Computed values

| formula | symmetry | theory | result |
|---|---|---|---|
| hafnium iridium nitride Hf$_3$IrN | Cmcm, orthorhombic | r2SCAN | principal component of the electric field gradient at the iridium site 40.8 ×10²¹ V/m²; (V$_{xx}$ − V$_{yy}$)/V$_{zz}$ at the Ir site 0.52; abs(C$_Q$) for Ir 805 MHz; position of the highest-frequency peak in the iridium NQR spectrum 420 MHz |
| AuIr(SO4)2 | C2/m | r2SCAN | principal component of the electric field gradient at the gold site -20.9 ×10²¹ V/m²; (V$_{xx}$ − V$_{yy}$)/V$_{zz}$ at the Au site 0.35; abs(C$_Q$) for Au 276 MHz; position of the highest-frequency peak in the gold NQR spectrum 141 MHz; principal component of the electric field gradient at the iridium site 6.48 ×10²¹ V/m²; (V$_{xx}$ − V$_{yy}$)/V$_{zz}$ at the Ir site 0.10 |
| Y-Au compound Y$_3$Au | Cmcm, orthorhombic | r2SCAN | principal component of the electric field gradient at the gold site 33.6 ×10²¹ V/m²; (V$_{xx}$ − V$_{yy}$)/V$_{zz}$ at the Au site 0.24; abs(C$_Q$) for Au 445 MHz; position of the highest-frequency peak in the gold NQR spectrum 225 MHz |
| Ta2NbAu | P4/mmm | r2SCAN | principal component of the electric field gradient at the gold site -19.6 ×10²¹ V/m²; (V$_{xx}$ − V$_{yy}$)/V$_{zz}$ at the Au site 0.00; abs(C$_Q$) for Au 259 MHz; position of the highest-frequency peak in the gold NQR spectrum 129 MHz |
| La-Pt-Zn compound LaPt$_3$Zn$_2$ | P6/mmm, hexagonal | r2SCAN | principal component of the electric field gradient at the platinum site -20.5 ×10²¹ V/m²; (V$_{xx}$ − V$_{yy}$)/V$_{zz}$ at the Pt site 0.13 |
| BaCa3Zn2 | C2/m | r2SCAN | principal component of the electric field gradient at the barium site -5.90 ×10²¹ V/m²; (V$_{xx}$ − V$_{yy}$)/V$_{zz}$ at the Ba site 0.51; abs(C$_Q$) for Ba 33.6 MHz; position of the highest-frequency peak in the barium NQR spectrum 17.5 MHz |
| Nb-Rh-Pt compound Nb$_{14}$RhPt | Cmmm, orthorhombic | r2SCAN | principal component of the electric field gradient at the platinum site 20.4 ×10²¹ V/m²; (V$_{xx}$ − V$_{yy}$)/V$_{zz}$ at the Pt site 0.47 |
| Pt-Ag-In compound Pt$_2$AgIn | P4/mmm, tetragonal | r2SCAN | principal component of the electric field gradient at the platinum site -15.6 ×10²¹ V/m²; (V$_{xx}$ − V$_{yy}$)/V$_{zz}$ at the Pt site 0.82 |